Ca3MgNb2N6 (P1, no. 1)
functional: MS1
heat of formation: -1.17 eV atom⁻¹

MnFe2Ni (I4/mmm), (100) surface, 6.9 Å film
functional: PET-OMat-S (machine-learned potential)
surface energy γ: 2.57 J m⁻²

TiNb5C2N4 (P1, no. 1), B(C) (next to 6 Nb), 1 in 8
functional: DFT-r2SCAN
cell length a: 3.119 Å
length of lattice vector b: 6.253 Å
lattice constant c: 7.006 Å
average distance from the dopant site to its 6 nearest neighbors: 2.197 Å
relative change in volume per atom: 0.376 %

MnCoPtAl (F-43m, no. 216), (110) facet, 6.3 Å film
functional: LDA (VWN)
remark: doubtful
DOS spin polarization near EF: -14.92 %

Ca4Ga2Al (R-3m), (10-11) surface, 8.7 Å film
functional: WC
remark: doubtful: it includes the strain energy of another functional's geometry
surface energy γ: 0.95 J m⁻²

Sc4InAlN6 (Pmm2, no. 25), Sb(N) (site 1 of 6), 1 in 24
functional: r2SCAN+D3(BJ)
ΔE_sub: 7.89 eV

RuOsPO5 (C2/c)
functional: N12
DOS near EF (about ±0.4 eV): 0.209 states/eV per atom

L12 PtCu3, Ru(Pt), 1 in 8
functional: DFT-PBEsol
ΔE_sub: 1.92 eV

Sr2CaV2O7 (Amm2, no. 38)
functional: PET-OMAD-S (machine-learned potential)
compression modulus: 161 GPa

NbGaF6 (P312), neutral O interstitial, 24-atom cell
functional: HISS
calculated largest Eg near the Fermi energy: 3.993 eV
calculated electronic gap between occupied and empty levels: 3.993 eV

RbSnCl3 (P21/m), (001) surface, 7.8 Å film
functional: DFT (LDA)
ionization potential (IP): 5.62 eV

CaY2Ag6 (P6/mmm), (10-10) surface, 21.0 Å film
functional: DFT-PBEsol
workfunction: 3.85 eV

CdInGaSe2Te2 (C2, no. 5)
functional: DFT-r2SCAN
cell length a: 8.574 Å
length of lattice vector b: 11.46 Å
lattice constant c: 6.158 Å

Pd2Te3 (R-3, no. 148), (11-20) facet, 10.6 Å film
functional: DFT-r2SCAN
workfunction: 5.04 eV

Pd2Ag5 (P-1, no. 2), neutral Vac(Ag) (next to 8 Ag and 4 Pd), 28-atom cell, Ag-rich
functional: DFT-HSE06
remark: doubtful: it includes the strain energy of another functional's geometry
formation energy: 1.04 eV

Hf5In3 (Cmmm), neutral Hf vacancy (site 1 of 3), 32-atom cell, In-rich
functional: r2SCAN+SOC
remark: doubtful: it includes the strain energy of another functional's geometry
formation energy: 1.53 eV